DFT results

Formula	Case	Theory	Remark	NQCC C_Q for ¹⁷O [MHz]
glassy InGaZnO4	O atom (bonded to 1 In and 2 Zn at 1.87 to 2.06 Å), defect-free, melt-quenched sample 8	LAK on r2SCAN geometries	such values missed their lab check; a learned potential made the glass	4.73